| compound | space group | case | functional | remark | result |
|---|---|---|---|---|---|
| Nb3W3Mo2(010) surface | Immm | thickness t = 9.0 Å | r²SCAN | - | density of states within about 0.2 eV of the Fermi energy 0.657 states/eV per atom |
| Zr2Ti2C3 | C2/m | (010) surface, 6.5 Å film | HSE | - | density of states within about 0.2 eV of the Fermi energy 0.405 states/eV per atom |
| CoPtZn2(110) surface | Fm-3m | thickness t = 4.2 Å | r²SCAN | - | density of states within about 0.2 eV of the Fermi energy 0.442 states/eV per atom; spin polarization near the Fermi level -4.44 %; largest on-site spin moment 1.911 μ_B |
| RuRh2Co2Al5 | Cm | (010) surface, 6.2 Å film | GGA-PBEsol | - | density of states within about 0.2 eV of the Fermi energy 0.709 states/eV per atom |
| TaRu3Si2(101) surface | P4/mmm | thickness t = 11.1 Å | r2SCAN+SOC | - | density of states within about 0.2 eV of the Fermi energy 0.464 states/eV per atom |
| Ag4SnSe5 | - | slab model of the (001) surface, thickness of about 8 Å, with substitution of the outermost Sn by Pb | SOGGA | - | density of states within about 0.2 eV of the Fermi energy 0.709 states/eV per atom |
| CuGeP2 | - | slab model of the (110) surface, ≈8-Å-thick layer with the outermost P substituted by Sb, indices in the ordered crystal's lattice basis | SOGGA | - | density of states within about 0.2 eV of the Fermi energy 0.272 states/eV per atom |
| Hf3Se(100) surface | I-4 | thickness t = 10.8 Å | GGA-PBEsol | - | density of states within about 0.2 eV of the Fermi energy 0.926 states/eV per atom |
| Rh5Zn | P4/mmm | - | r²SCAN | - | density of states within about 0.2 eV of the Fermi energy 1.211 states/eV per atom |
| ScZr5Ru4 | P4/mmm | (110) surface, 9.2 Å film | HSE | - | density of states within about 0.2 eV of the Fermi energy 0.615 states/eV per atom |
| L12 USn3 | - | - | r²SCAN | not the ground state | density of states within about 0.2 eV of the Fermi energy 0.947 states/eV per atom; average vF 4.103 10⁵ m/s |
| Mg3Zn3Ga2(110) surface | Cmcm | thickness t = 7.7 Å | GGA-PBEsol | - | density of states within about 0.2 eV of the Fermi energy 0.383 states/eV per atom |